Simulation summary

half-Heusler ZrNiSn in F-43m by r2SCAN+rVV10 → ρ 7.88 g/cm^3, formation energy with respect to competing phases -191 meV per atom, cohesive energy E$_c$ 5.56 eV per atom [measured: density 7.81 g/cm³ (MgAgAs type, X-ray density, X-ray powder diffraction)]
La$_4$IrSe$_3$ in Cmmm, orthorhombic by r2SCAN+rVV10 → ρ 7.23 g/cm^3, formation energy with respect to competing phases 21 meV per atom, cohesive energy E$_c$ 5.96 eV per atom, N(E$_F$) 0.77 per eV per atom
Ca7Bi3O2 in Cmmm by vdW-DF-cx → ρ 5.38 g/cm^3, formation energy with respect to competing phases 89 meV per atom, N(E$_F$) 0.33 per eV per atom
Tm2CdPb3 in Cmmm by r²SCAN → ρ 11.29 g/cm^3, formation energy with respect to competing phases 5 meV per atom, N(E$_F$) 0.45 per eV per atom
MgMoF$_6$ in R$\bar{3}$, rhombohedral by r²SCAN → ρ 3.67 g/cm^3, formation energy with respect to competing phases -33 meV per atom, cohesive energy E$_c$ 4.70 eV per atom
Hf$_6$PtAl$_2$ in P$\bar{6}$2m, hexagonal by r²SCAN → ρ 12.15 g/cm^3, formation energy with respect to competing phases -8 meV per atom, cohesive energy E$_c$ 6.24 eV per atom, N(E$_F$) 0.70 per eV per atom
Cd$_3$V$_2$O$_8$ in C2/m, monoclinic by r2SCAN+U → ρ 5.48 g/cm^3, formation energy with respect to competing phases -4 meV per atom
TlHo$_5$Te$_4$ in I4/m, tetragonal by r²SCAN → ρ 8.85 g/cm^3, formation energy with respect to competing phases -5 meV per atom, N(E$_F$) 0.36 per eV per atom
ilmenite-type MgSnO$_3$ by r²SCAN → ρ 5.63 g/cm^3, formation energy with respect to competing phases 9 meV per atom, cohesive energy E$_c$ 4.99 eV per atom
ScPtSn in P$\bar{6}$2c, hexagonal by GGA-PBEsol → ρ 10.43 g/cm^3, formation energy with respect to competing phases -95 meV per atom, N(E$_F$) 0.43 per eV per atom
MgZn$_4$Se$_5$ in Cmc2$_1$, orthorhombic by r²SCAN → ρ 4.82 g/cm^3, formation energy with respect to competing phases 9 meV per atom, cohesive energy E$_c$ 2.99 eV per atom
GdCdSn in P63/mmc by r²SCAN → ρ 8.23 g/cm^3, formation energy with respect to competing phases 1 meV per atom, cohesive energy E$_c$ 3.35 eV per atom, N(E$_F$) 0.15 per eV per atom